rev-vdW-DF2 gives the reaction Sc(Me-amd)Cp2* → ScCp2* + Me-amd* on Al/Sc-terminated Al3Sc(111) precovered with 10.3 Sc per nm² (2.03 nm² cell, Me-amd: N,N'-dimethylacetamidinate) (remark: the barrier may be far too high, as the path may not begin at the reactant's lowest pose) a Sc-N distance in the transition state (breaking bond) of 3.03 Å, a magnitude of the transition state's imaginary frequency (rigid slab) of 104 cm-1 and a zero-point correction to the forward barrier of -0.08 eV.